Simulation summary

We ran HSE06 ΔSCF on r2SCAN+rVV10 geometries on a surface Zr atom (bonded to 6 O, and to N of the adsorbate; 1.3 Å below the adsorbate-free surface's top heavy atom) beside intact adsorbed SiH2(NEt2)2 on clean m-ZrO2(-111) (coverage 0.75 per nm²) (remark: its lab check passed, but had no case like this; less sure for a transition metal in a compound) and found that its core-level Zr 3d5/2 binding-energy shift (relative to the substrate's own line) is 0.20 eV.